Calculated properties

Within r²SCAN+rVV10, the band of the C-C stretch of CH bonded to two C and Pt (mixed with the bend of CH bonded to two C and Pt; C-C stretch of CH3 bonded to C; the 3rd highest in wavenumber of 3 such; one mode per cell) at the reacting site after the step Pt(MeCp)Me3 → Pt(MeCp)Me2* + Me* on Ru(0001) with a (2×2) O adlayer at quarter-monolayer coverage in hcp hollows (cell area 1.0 nm²) (remark: such values missed their lab check in r2SCAN+rVV10; the product may have lower forms) is found to have a harmonic wavenumber of 1256 cm-1.

Within rev-vdW-DF2, the band of the symmetric N-H stretch of hydrogen-bonded NH2 bonded to Al (one mode per cell) at the reacting site before the step N-H* + N-Hf(NH2)3* → (N)2Hf(NH2)2* + NH3 (earlier: HfCl4 binds at N-H and loses Cl as HCl, then NH3 replaces the grafted group's Cl with NH2, releasing HCl (three times)) on AlN(101̄0) with NH₂ and H coadsorbed one per site on all first-layer Al and N atoms respectively (cell area 0.9 nm²) is found to have a harmonic wavenumber of 3305 cm-1.